Calculated properties

cadmium lead tin telluride (CdPb₂SnTe₄) [P2/m] by r2SCAN => mean distance from the Cd site to its 6 nearest neighbours 3.098 Å
Cd₄S₂SeTe [C2/m] by r2SCAN => mean distance from the Cd site to its 6 nearest neighbours 2.843 Å
Zn₂CdMgBa₂Se₆ [C2/m] by r2SCAN => mean distance from the Cd site to its 6 nearest neighbours 2.874 Å
Cd₂Pb₂SeSTe₂ [Pm] by HSE06 => mean distance from the Cd site to its 6 nearest neighbours 2.950 Å